DFT results

## GaN:S (P63mc, [S] = 1.2×10²¹ cm⁻³, 2.78% of N sites), neutral dopants arranged periodically, fixed undoped r2SCAN cell, without spin-orbit interaction
TASK on r²SCAN geometries results
remark: not checked against measurements
impurity potential seen by electrons 1.21 eV from E_C at a crystal momentum transfer of 0.61 Å⁻¹ (rms matrix element × V_cell): 47 eV Å³